First-principles data

Formula  Symmetry  Case  Method  Remark  Result
α-Al2O3  R-3c  La on Al's site, net spin 2 μB at charge +2 and 1 μB at charge +1  DD-r2SCAN  the carrier changes its orbital on the way; such barriers missed their lab check, and real ones can be far lower  Marcus capture barrier (hole capture at charge +1) 0.01 eV
rutile TiO2  -  Ti-site Pt, spin magnetic moments of 2 and 1 μB in charge states +2 and +1, respectively  hybrid DFT (HSE06)  the spin is unsure; depends on the cell's size; such barriers missed their lab check, and real ones can be far lower  Marcus capture barrier (electron capture at charge +2) 1.26 eV
baddeleyite (ZrO2)  -  O-site N, oxygen site having 3 zirconium neighbours, mean distance 2.09 Å, excess of spin-up over spin-down worth 1 μB at charge +4 and 0 μB at charge +3, charge +4 relaxed to a metastable form  DFT (r2SCAN)  it has rearranged away from the named sites; one charge is never the lowest (negative U); the spin is unsure; from an extrapolated curve; such barriers missed their lab check, and real ones can be far lower  Marcus capture barrier (electron capture at charge +4) 1.07 eV
A-La2O3  -  O interstitial, total spin moment of 0 μB in the 0 charge state and 1 μB in the -1 charge state, with a metastable structure in the 0 charge state  DD-r2SCAN  a lower electronic state was found; one charge is never the lowest (negative U); one vibration describes it poorly; the host also self-traps holes; from an extrapolated curve; such barriers missed their lab check, and real ones can be far lower  Marcus capture barrier (hole capture at charge -1) 0.11 eV
monoclinic HfO2  -  Hf-site Ti complexed with interstitial H, total spin moment of 0 μB in the -1 charge state and 1 μB in the -2 charge state, with a metastable structure in the -2 charge state  DD-r2SCAN  one charge is never the lowest (negative U); the pair isn't bound at some charges; the host also self-traps holes; such barriers missed their lab check, and real ones can be far lower  Marcus capture barrier (hole capture at charge -2) 2.45 eV
MgO  -  O interstitial, spin magnetic moments of 1 and 0 μB in charge states +1 and 0, respectively  DD-r2SCAN  such barriers missed their lab check, and real ones can be far lower  Marcus capture barrier (hole capture at charge 0) 0.00 eV
alpha-quartz SiO2  P3221  S on O's site next to Sn on Si's site, net spin 0 μB at charge +2 and 1 μB at charge +1, in a metastable form at charge +2  DD-r2SCAN  it has rearranged away from the named sites; one charge is never the lowest (negative U); a lower electronic state was found; one vibration describes it poorly; the carrier changes its orbital on the way; such barriers missed their lab check, and real ones can be far lower  Marcus capture barrier (electron capture at charge +2) 1.90 eV; classical capture barrier from the configuration-coordinate curves (hole capture at charge +1) 0.60 eV; Marcus capture barrier (hole capture at charge +1) 0.20 eV
β-Si3N4  -  Si-site Al complexed with Si-site C, total spin moment of 1 μB in the 0 charge state and 0 μB in the -1 charge state, with a metastable structure in the -1 charge state  DFT (r2SCAN)  such barriers missed their lab check, and real ones can be far lower  Marcus capture barrier (hole capture at charge -1) 0.03 eV
BN  F-43m  N on B's site, net spin 0 μB at charge 0 and 1 μB at charge -1  DFT (r2SCAN)  a lower electronic state was found; from an extrapolated curve; such barriers missed their lab check, and real ones can be far lower  Marcus capture barrier (electron capture at charge 0) 0.11 eV
beta-Ga2O3  C2/m  Mg on Ga's site next to a vacancy of Ga, on the Ga site with 4 O neighbours at a mean 1.84 Å and the Ga site with 6 O neighbours at a mean 2.00 Å, net spin 2 μB at charge -2 and 1 μB at charge -3, in a metastable form at charge -2  DD-r2SCAN  the pair isn't bound at some charges; an unsure charge correction; the host also self-traps holes; its two charges lie on unlike sites; such barriers missed their lab check, and real ones can be far lower  Marcus capture barrier (hole capture at charge -3) 0.22 eV
bixbyite In2O3  Ia-3  N on O's site, net spin 2 μB at charge +3 and 1 μB at charge +2  DD-r2SCAN  such barriers missed their lab check, and real ones can be far lower  Marcus capture barrier (electron capture at charge +3) 0.02 eV
Si  -  Pt substitutional complexed with a S substitutional, spin magnetic moments of 0 and 1 μB in charge states +2 and +1, respectively  HISS  such barriers missed their lab check, and real ones can be far lower  Marcus capture barrier (electron capture at charge +2) 1.40 eV; classical capture barrier from the configuration-coordinate curves (hole capture at charge +1) 0.11 eV; Marcus capture barrier (hole capture at charge +1) 0.12 eV
zinc-blende InP  F-43m  In on P's site, net spin 0 μB at charge +4 and 1 μB at charge +3  HISS  one charge is never the lowest (negative U); the carrier changes its orbital on the way; such barriers missed their lab check, and real ones can be far lower  Marcus capture barrier (electron capture at charge +4) 0.20 eV; classical capture barrier from the configuration-coordinate curves (hole capture at charge +3) 0.01 eV; Marcus capture barrier (hole capture at charge +3) 0.00 eV
ZnO  -  O-site N complexed with a missing Zn atom, total spin moment of 1 μB in the 0 charge state and 2 μB in the -1 charge state, with a metastable structure in the 0 charge state  hybrid DFT (HSE06)  one charge is never the lowest (negative U); may be a broken-symmetry spin state; such barriers missed their lab check, and real ones can be far lower  Marcus capture barrier (hole capture at charge -1) 0.00 eV
GaAs  -  As-site O complexed with a missing As atom, total spin moment of 0 μB in the +2 charge state and 1 μB in the +1 charge state, with a metastable structure in the +2 charge state  HISS  one charge is never the lowest (negative U); such barriers missed their lab check, and real ones can be far lower  Marcus capture barrier (electron capture at charge +2) 0.15 eV; Marcus capture barrier (hole capture at charge +1) 0.03 eV
rutile GeO2  -  Ge-site Cr, spin magnetic moments of 1 and 2 μB in charge states +1 and 0, respectively  DFT (r2SCAN)  one charge would lose its carrier to a band; from an extrapolated curve; such barriers missed their lab check, and real ones can be far lower  Marcus capture barrier (electron capture at charge +1) 1.26 eV; classical capture barrier from the configuration-coordinate curves (hole capture at charge 0) 0.17 eV; Marcus capture barrier (hole capture at charge 0) 0.17 eV
4H-SiC  P63mc  Si-site P complexed with a missing C atom, at the hexagonal Si site and the quasi-cubic C site, total magnetic moment 0 μB (charge +3) and 1 μB (charge +2), metastable state of charge +2  DFT (r2SCAN)  the pair isn't bound at some charges; such barriers missed their lab check, and real ones can be far lower  Marcus capture barrier (electron capture at charge +3) 2.13 eV; classical capture barrier from the configuration-coordinate curves (hole capture at charge +2) 0.03 eV; Marcus capture barrier (hole capture at charge +2) 0.03 eV
HfZrO4  Pc  Hf-site Fe, spin magnetic moments of 5 and 6 μB in charge states +1 and 0, respectively  DFT (r2SCAN)  the same atoms are lower as another defect; the spin is unsure; a lower electronic state was found; from an extrapolated curve; such barriers missed their lab check, and real ones can be far lower  Marcus capture barrier (electron capture at charge +1) 2.17 eV
fluorite CeO2  -  Ce-site Sc, spin magnetic moments of 3 and 2 μB in charge states +2 and +1, respectively  HISS  the same atoms are lower as another defect; the carrier changes its orbital on the way; a real capture probably passes through an excited state; such barriers missed their lab check, and real ones can be far lower  Marcus capture barrier (electron capture at charge +2) 0.77 eV; classical capture barrier from the configuration-coordinate curves (hole capture at charge +1) 0.00 eV; Marcus capture barrier (hole capture at charge +1) 0.00 eV
Ge  -  S substitutional complexed with interstitial F, spin magnetic moments of 1 and 0 μB in charge states 0 and -1, respectively  HISS  one charge is never the lowest (negative U); it has rearranged away from the named sites; one vibration describes it poorly; from an extrapolated curve; such barriers missed their lab check, and real ones can be far lower  Marcus capture barrier (electron capture at charge 0) 0.04 eV; classical capture barrier from the configuration-coordinate curves (hole capture at charge -1) 0.17 eV; Marcus capture barrier (hole capture at charge -1) 0.08 eV
HfSiO4  I41/amd  Ge on Hf's site, net spin 0 μB at charge 0 and 1 μB at charge -1  DD-r2SCAN  one charge is never the lowest (negative U); such barriers missed their lab check, and real ones can be far lower  Marcus capture barrier (electron capture at charge 0) 0.55 eV; Marcus capture barrier (hole capture at charge -1) 1.29 eV
ZnTe  F-43m  Sb on Zn's site, net spin 0 μB at charge +1 and 1 μB at charge 0  hybrid DFT (HSE06)  one vibration describes it poorly; such barriers missed their lab check, and real ones can be far lower  Marcus capture barrier (electron capture at charge +1) 0.01 eV
wurtzite GaN  P63mc  In on Ga's site next to a vacancy of Ga, net spin 2 μB at charge -1 and 1 μB at charge -2, in a metastable form at charge -2  DD-r2SCAN  such barriers missed their lab check, and real ones can be far lower  Marcus capture barrier (electron capture at charge -1) 0.35 eV; Marcus capture barrier (hole capture at charge -2) 0.99 eV
cubic Y2O3  -  Y-site Co, 6-coordinate Y site, mean Y–O bond length 2.28 Å, spin-only moments 4 μB (charge 0) and 3 μB (charge -1)  HISS  the carrier changes its orbital on the way; a real capture probably passes through an excited state; the host also self-traps holes; such barriers missed their lab check, and real ones can be far lower  Marcus capture barrier (hole capture at charge -1) 0.20 eV
zinc-blende GaP  F-43m  interstitial P, net spin 1 μB at charge 0 and 0 μB at charge -1  HISS  other motions may carry the capture; such barriers missed their lab check, and real ones can be far lower  Marcus capture barrier (electron capture at charge 0) 0.34 eV
zinc-blende SiGe  -  Si-site P complexed with a missing Si atom, ordered alloy, total magnetic moment 0 μB for q = +1 and 1 μB for q = 0  DFT (r2SCAN)  the same atoms are lower as another defect; the spin is unsure; such barriers missed their lab check, and real ones can be far lower  Marcus capture barrier (electron capture at charge +1) 2.08 eV; classical capture barrier from the configuration-coordinate curves (hole capture at charge 0) 0.00 eV; Marcus capture barrier (hole capture at charge 0) 0.00 eV
AlAs  -  missing As atom, spin magnetic moments of 1 and 0 μB in charge states +2 and +1, respectively  DFT (r2SCAN)  one charge is never the lowest (negative U); from an extrapolated curve; such barriers missed their lab check, and real ones can be far lower  Marcus capture barrier (hole capture at charge +1) 0.15 eV
zinc-blende CdTe  F-43m  Ge on Cd's site, net spin 0 μB at charge +2 and 1 μB at charge +1  HISS  such barriers missed their lab check, and real ones can be far lower  Marcus capture barrier (electron capture at charge +2) 0.30 eV; classical capture barrier from the configuration-coordinate curves (hole capture at charge +1) 0.06 eV; Marcus capture barrier (hole capture at charge +1) 0.04 eV
tetragonal SrTiO3  I4/mcm  Cd on Ti's site, net spin 1 μB at charge +1 and 0 μB at charge 0, in a metastable form at charge 0  DD-r2SCAN  depends on the cell's size; may include a distortion of the host itself; from an extrapolated curve; such barriers missed their lab check, and real ones can be far lower  Marcus capture barrier (electron capture at charge +1) 0.47 eV; classical capture barrier from the configuration-coordinate curves (hole capture at charge 0) 0.08 eV; Marcus capture barrier (hole capture at charge 0) 0.10 eV